Simulation summary

| Crystal | Case | Theory | Remark | Stable charge from the valence band maximum to the conduction band minimum of GaAs [e] |
|---|---|---|---|---|
| regular As-As bond near the Al2O3/As-terminated GaAs(001) interface | 1.0 Å into the GaAs from interface 1, the upper As-terminated (001) face of GaAs against Al2O3 | HSE06 | one site in one model; shallow levels aren't counted | 0.00 |